Compound  Space group  Case  Functional  E_f [eV/atom]
Y2SSe2  C2/m, #12  -  r2SCAN  -2.3
MgCd2Sn2Se5  R-3m, #166  R-3m ordered phase, 20% dissimilar pairs  r2SCAN  -0.7